Simulation summary

V2FeW (#123) by OFR2 → density of states within about 0.4 eV of the Fermi energy 0.836 states/eV per atom, VW–VFe mixing energy (Pm-3m endmembers as reference) 48.86 meV per atom